compound & space group & theory & result \\
\hline
LiPbAcS₃ & P2₁/m & r2SCAN+rVV10 & shortest Li–S distance 2.41 Å; shortest Pb–S distance 2.84 Å; shortest Ac–S distance 3.02 Å \\
Sr₂ErBiO₆ & P2₁/c & r2SCAN & shortest Bi–O distance 2.10 Å; shortest Er–O distance 2.21 Å; shortest Sr–O distance 2.52 Å \\
Mg₂ZrPd₂ & Cmmm & r2SCAN & shortest Mg–Pd distance 2.74 Å; shortest Zr–Pd distance 2.88 Å \\
LaZrCu₁₀ & Pmmm & r2SCAN & NN Cu–Cu separation 2.42 Å; shortest Zr–Cu distance 2.76 Å; shortest La–Cu distance 2.94 Å \\
Y2Pt4CuSb3 & P-4m2 & r2SCAN & shortest Pt–Sb distance 2.52 Å; shortest Pt–Cu distance 2.58 Å; shortest Y–Sb distance 3.34 Å \\
NiRuRh₆ & P4/mmm & r2SCAN & shortest Ni–Rh distance 2.66 Å; NN Rh–Rh separation 2.66 Å; shortest Ru–Rh distance 2.66 Å \\
ScIrSn & P63/mmc & r2SCAN & shortest Ir–Sn distance 2.65 Å; NN Sc–Sc separation 3.04 Å \\
FrPO₂N₂H₄ & P4₃2₁2 & r2SCAN & shortest N–H distance 1.02 Å; shortest P–O distance 1.50 Å; shortest Fr–O distance 3.18 Å \\
PtAu₇ & Fm-3m & r2SCAN & NN Au–Au separation 2.90 Å; shortest Pt–Au distance 2.90 Å \\
Sc₅Ir₄Au & P4/mmm & r2SCAN & shortest Sc–Ir distance 2.77 Å; shortest Sc–Au distance 2.95 Å \\
ScMgNiRh & F-43m & r2SCAN & shortest Mg–Ni distance 2.70 Å; shortest Sc–Ni distance 2.70 Å; shortest Sc–Rh distance 2.70 Å \\
MgHfZrAg & P4mm & r2SCAN & shortest Mg–Ag distance 2.84 Å; shortest Hf–Ag distance 2.99 Å; shortest Hf–Zr distance 3.08 Å \\
MgRh₁₄Cu & P4/mmm & r2SCAN & NN Rh–Rh separation 2.66 Å; shortest Mg–Rh distance 2.69 Å; shortest Rh–Cu distance 2.69 Å \\
ordered Cs₀.₅K₁.₅AuH₃ & P-3m1 & r2SCAN & shortest Au–H distance 1.71 Å; shortest K–H distance 2.62 Å; shortest Cs–H distance 3.06 Å \\
C₁₄H₁₂CuN₈S₂ & C2/c & r2SCAN+rVV10 & shortest C–H distance 1.08 Å; shortest C–N distance 1.18 Å; NN C–C separation 1.39 Å; shortest C–S distance 1.62 Å; shortest Cu–N distance 1.94 Å \\
Sc₂HfRh₄Zn & R-3m & r2SCAN & shortest Sc–Rh distance 2.64 Å; shortest Hf–Rh distance 2.69 Å; shortest Rh–Zn distance 2.76 Å \\
La2Mg15In2 & R-3m & r2SCAN & NN Mg–Mg separation 2.93 Å; NN In–In separation 3.00 Å; shortest La–In distance 3.47 Å \\
Rh₃Sb & Pm-3m & r2SCAN & NN Rh–Rh separation 2.78 Å; shortest Rh–Sb distance 2.78 Å \\
LaYBi & Cmcm & r2SCAN+rVV10 & shortest Y–Bi distance 3.31 Å; shortest La–Bi distance 3.39 Å \\
UWB₄ & Cmmm & r2SCAN & NN B–B separation 1.76 Å; shortest W–B distance 2.35 Å; shortest U–B distance 2.67 Å \\
CuAg₆Au₁₂ & R-3 & r2SCAN & shortest Cu–Au distance 2.81 Å; NN Ag–Ag separation 2.85 Å; shortest Ag–Au distance 2.88 Å \\
MoSbOF9 & P21/c & r2SCAN+rVV10 & shortest Mo–O distance 1.64 Å; shortest Mo–F distance 1.80 Å; shortest Sb–F distance 1.86 Å \\
Li₅Ce₅Si₄N₁₂ & P-4b2 & r2SCAN & shortest Si–N distance 1.72 Å; shortest Li–N distance 2.03 Å; shortest Ce–N distance 2.47 Å \\
Na₂PmYF₈ & I-4m2 & r2SCAN & shortest Y–F distance 2.28 Å; shortest Pm–F distance 2.35 Å; shortest Na–F distance 2.41 Å \\